Relaxed structures from a DFT study of the aqueous cleavage of the Si-O bond of Si(CH3)(OH)2-OSiH3 (a cluster model of a low-k organosilicate) by H3PO4; 6 further explicit waters

They can include metastable forms and fragments. Learned potentials proposed many of the starting structures.

The reactants' complex (1 C, 23 H, 13 O, 1 P and 2 Si atoms, singlet), relaxed in B3LYP-D4 in a continuum of water:
40
pbc="F F F"
C 2.023 0.821 -3.714
Si 1.12 0.865 -2.112
O -0.456 0.45 -2.369
O 1.784 -0.148 -0.996
O 1.207 2.368 -1.464
Si 0.483 3.738 -0.924
O -1.857 -2.685 1.213
P -1.161 -1.996 -0.022
O 0.346 -2.136 0.037
O -1.775 -2.862 -1.195
O -1.617 -0.545 -0.167
O -1.01 -1.891 3.524
O 1.512 -1.736 2.45
O -1.856 0.787 3.755
O 1.733 0.858 1.585
O -1.083 -1.949 -3.564
O -0.764 1.249 1.396
H 1.983 -0.187 -4.157
H 1.582 1.533 -4.43
H 3.081 1.092 -3.568
H -0.979 0.176 -1.567
H 1.253 -0.927 -0.659
H 0.918 4.877 -1.768
H -0.993 3.608 -0.999
H 0.891 3.988 0.478
H -1.547 -2.358 2.131
H 1.158 -1.985 1.556
H -1.532 -2.544 -2.122
H -1.307 -0.968 3.676
H -0.049 -1.824 3.311
H 1.786 -0.018 2.038
H 2.238 -2.35 2.638
H -1.498 1.315 4.487
H -2.818 0.918 3.791
H 1.921 0.628 0.644
H 0.264 1.11 1.507
H -1.828 -1.86 -4.178
H -0.847 -1.027 -3.302
H -1.115 0.5 0.766
H -1.191 1.116 2.296

The products' complex (1 C, 23 H, 13 O, 1 P and 2 Si atoms, singlet), relaxed in B3LYP-D4 in a continuum of water:
40
pbc="F F F"
C 1.477 -2.549 1.855
Si 0.361 -1.369 1.009
O -0.732 -0.751 2.069
O -0.355 -2.066 -0.288
O -2.496 0.904 0.871
Si -3.592 1.946 1.557
O 1.598 2.291 1.128
P 1.114 1.392 -0.081
O -0.351 1.625 -0.375
O 2.051 1.61 -1.236
O 1.313 -0.106 0.447
O 1.251 0.295 -3.282
O 3.629 -1.432 -0.827
O 1.482 -2.089 -2.448
O 0.277 1.607 3.311
O -1.231 0.885 -2.793
O -2.604 -1.004 -1.218
H 2.005 -2.055 2.686
H 0.904 -3.398 2.261
H 2.228 -2.942 1.153
H -1.497 -0.23 1.716
H -1.211 -1.692 -0.656
H -4.192 2.826 0.523
H -2.941 2.788 2.59
H -4.639 1.103 2.175
H 1.121 2.086 1.994
H 3.053 -0.828 -0.323
H 1.647 0.844 -2.501
H 0.26 0.516 -3.251
H 1.331 -0.703 -2.988
H -2.797 -0.389 -0.479
H 4.237 -0.848 -1.305
H 2.32 -1.99 -1.934
H 0.785 -2.174 -1.758
H 0.852 1.432 4.072
H -0.082 0.731 3.051
H -1.667 1.592 -3.294
H -0.971 1.277 -1.915
H -1.682 1.276 0.403
H -2.257 -0.411 -1.919

An intermediate (1 C, 23 H, 13 O, 1 P and 2 Si atoms, singlet), relaxed in B3LYP-D4 in a continuum of water:
40
pbc="F F F"
C -0.465 2.698 1.331
Si -0.165 1.141 0.368
O -0.668 1.099 -1.238
O 0.901 0.016 0.941
O 1.532 1.922 -0.482
Si 1.562 3.048 -1.729
O -2.706 -1.805 0.009
P -2.046 -1.141 1.263
O -0.875 -1.918 1.792
O -3.26 -1.052 2.253
O -1.647 0.321 0.937
O -2.931 0.793 4.071
O 3.592 0.383 -0.574
O 2.483 -1.913 -1.441
O 0.383 -0.806 -2.879
O 0.774 -3.415 0.224
O -1.104 -2.818 -1.705
H 0.342 3.437 1.258
H -0.601 2.433 2.393
H -1.403 3.166 0.991
H -1.603 0.863 -1.336
H 0.473 -0.75 1.379
H 1.446 2.385 -3.047
H 2.856 3.764 -1.649
H 0.438 3.976 -1.502
H -2.056 -2.194 -0.696
H -2.27 1.413 3.717
H -3.162 -0.346 2.973
H -3.725 1.333 4.212
H -0.401 -3.183 -1.117
H 2.34 1.292 -0.44
H 4.012 0.254 0.291
H 3.227 -0.51 -0.83
H 1.977 -2.437 -0.783
H 0.061 -0.023 -2.368
H 0.402 -0.537 -3.81
H 0.199 -2.945 0.878
H 0.946 -4.294 0.593
H 1.789 -1.532 -2.025
H -0.644 -2.117 -2.225

The products' complex (1 C, 23 H, 13 O, 1 P and 2 Si atoms, singlet), relaxed in B3LYP-D4 in a continuum of water:
40
pbc="F F F"
C 2.317 -2.151 1.951
Si 0.924 -1.148 1.311
O 0.108 -0.414 2.531
O -0.066 -2.063 0.384
O -2.392 0.351 2.032
Si -2.854 1.946 2.006
O 2.023 2.448 0.955
P 1.352 1.534 -0.127
O -0.086 1.818 -0.373
O 2.291 1.747 -1.351
O 1.586 0.046 0.34
O 1.423 1.319 -3.702
O -1.827 0.546 -2.04
O -0.116 -0.901 -3.68
O 1.233 1.964 3.374
O 0.941 -2.802 -2.082
O -2.515 -1.145 -0.142
H 1.945 -2.972 2.584
H 2.892 -2.586 1.119
H 2.996 -1.526 2.552
H -0.835 -0.121 2.386
H -1 -1.773 0.184
H -4.045 2.136 2.871
H -3.185 2.361 0.622
H -1.737 2.759 2.539
H 1.729 2.295 1.92
H -1.174 1.036 -1.484
H 1.901 1.562 -2.289
H 0.836 2.04 -3.978
H 0.865 0.497 -3.737
H -2.35 -0.537 -0.927
H -1.277 0.031 -2.673
H -0.388 -1.283 -4.528
H 0.263 -1.649 -3.144
H 1.976 1.815 3.98
H 0.825 1.076 3.235
H 0.569 -2.61 -1.19
H 0.674 -3.712 -2.279
H -2.563 -0.212 1.224
H -3.256 -1.725 -0.374

The reactants' complex (1 C, 23 H, 13 O, 1 P and 2 Si atoms, singlet), relaxed in B3LYP-D4 in a continuum of water:
40
pbc="F F F"
C 1.52 3.125 -1.974
Si 0.73 1.491 -1.678
O -0.901 1.61 -1.435
O 1.429 0.793 -0.363
O 0.892 0.534 -2.995
Si 1.336 -0.908 -3.649
O -1.28 -3.449 0.723
P -1.059 -2.014 0.141
O 0.269 -1.427 0.515
O -1.241 -2.239 -1.392
O -2.257 -1.139 0.653
O -0.809 -3.594 3.261
O 0.633 -1.253 3.203
O 2.173 2.394 1.736
O -0.045 1.47 3.086
O -2.388 -0.324 -2.623
O -1.791 1.362 1.101
H 1.376 3.79 -1.107
H 2.602 3.012 -2.148
H 1.078 3.611 -2.858
H -1.23 1.615 -0.498
H 1.013 -0.043 -0.015
H 2.391 -0.666 -4.662
H 1.859 -1.812 -2.598
H 0.162 -1.529 -4.305
H -1.117 -3.535 1.729
H 0.621 -1.31 2.214
H -1.706 -1.483 -1.917
H -1.616 -3.496 3.791
H -0.297 -2.759 3.403
H 0.18 0.525 3.238
H 1.56 -1.371 3.461
H 2.003 1.805 0.962
H 3.021 2.098 2.101
H 0.775 1.85 2.686
H -1.139 1.445 1.864
H -1.886 0.455 -2.271
H -2.211 -0.341 -3.576
H -2.07 -0.154 0.837
H -2.581 1.864 1.355
